Calculated properties

With r2SCAN, we obtain for Y3HfInAlSi4 (1 0 -3) [Pm, #6] an E_surf of 1.00 J/m2. With r2SCAN, we obtain for the (100) surface of ZnSc2O4 [Fd-3m] an E_surf of 1.25 J/m2. Calculations on the (311) surface of LiDy2Rh [Fm-3m] with PBEsol yield an E_surf of 1.08 J/m2. With r2SCAN, we obtain for SrLaAlO4 (1 0 1) [P21/c, #14] an E_surf of 1.10 J/m2. Calculations on Ba2Sn (1 1 0) [Fm-3m, #225] with r²SCAN+rVV10 yield an E_surf of 0.52 J/m2. With r2SCAN, we obtain for Rb3Au7 (0 1 0) [Cmmm, #65] an E_surf of 0.48 J/m2. Calculations on the (111) surface of Fe3Ni3B2 [P21] with r2SCAN yield an E_surf of 2.43 J/m2. Calculations on the (001) surface of ZnSb2 [I-42d] with r²SCAN+rVV10 yield an E_surf of 0.50 J/m2. With r²SCAN+rVV10, we obtain for the (010) surface of Zr5Pb2Te [Cmcm] an E_surf of 1.45 J/m2. With r2SCAN, we obtain for wurtzite BeS (10-10) an E_surf of 0.64 J/m2. With r2SCAN, we obtain for the (001) surface of FeNiBe2 [P4/mmm] an E_surf of 2.37 J/m2. Calculations on the (0001) surface of LiBeSc2Ti4N7 [R3m] with r2SCAN yield an E_surf of 1.11 J/m2. Calculations on the (10-10) surface of TaN [P-62m] with r2SCAN yield an E_surf of 3.28 J/m2. Calculations on the (10-11) surface of TlHg3Cd3SnAs3Se12 [R3] with r²SCAN+rVV10 (remark: may be polar) yield an E_surf of 0.52 J/m2. Calculations on BeInAlSiAs4 (1 0 2) [I-4, #82] with r²SCAN+rVV10 yield an E_surf of 0.95 J/m2. With r²SCAN+rVV10, we obtain for CsRbMgCd2Te4 (0 0 1) [Pbam, #55] an E_surf of 0.27 J/m2. With r2SCAN, we obtain for Cs2CrTe2 (1 3 0) [Ibam, #72] an E_surf of 0.15 J/m2. Calculations on Hf2Zr2CuAu (1 1 0) [P4/mmm, #123] with r2SCAN yield an E_surf of 1.94 J/m2. With r2SCAN, we obtain for Ta3B2 (1 0 1) [P4/mbm, #127] an E_surf of 3.70 J/m2. With r²SCAN+rVV10, we obtain for LiVCl6 (10-17) [R-3, #148] an E_surf of 0.20 J/m2. Calculations on the (01-12) surface of CdNi2O4 [R-3m] with r2SCAN yield an E_surf of 1.02 J/m2. Calculations on InGe2O6 (10-11) [P-31m, #162] with r²SCAN+rVV10 yield an E_surf of 1.09 J/m2. With r2SCAN, we obtain for LiIn2AsS2 (0 0 1) [I-4m2, #119] an E_surf of 0.45 J/m2. With r²SCAN+rVV10, we obtain for MgBe3Se4 (3 3 1) [P-43m, #215] (remark: may be polar) an E_surf of 0.81 J/m2. With r2SCAN, we obtain for the (110) surface of Fe3Ni [P4/mmm] an E_surf of 2.58 J/m2. Calculations on Cu5CdSn2Te4Se4 (1 1 2) [P-42m, #111] with r2SCAN yield an E_surf of 0.38 J/m2. Calculations on ZnAl2SnN4 (1 1 2) [I-4, #82] with r2SCAN (remark: may be polar) yield an E_surf of 2.66 J/m2. With r2SCAN, we obtain for CaY4ReIr2AlH24 (10-14) [R3m, #160] (remark: may be polar) an E_surf of 0.87 J/m2. Calculations on the (11-20) surface of TiAl5 [P6322] with r2SCAN yield an E_surf of 1.18 J/m2. Calculations on CTe2 (2 0 3) [Cmce, #64] with r²SCAN+rVV10 yield an E_surf of 0.17 J/m2. With r2SCAN, we obtain for Pd3S (1 0 1) [Cmcm, #63] an E_surf of 1.14 J/m2. Calculations on SrMg2As2 (0001) [P-3m1, #164] with r²SCAN+rVV10 yield an E_surf of 0.82 J/m2.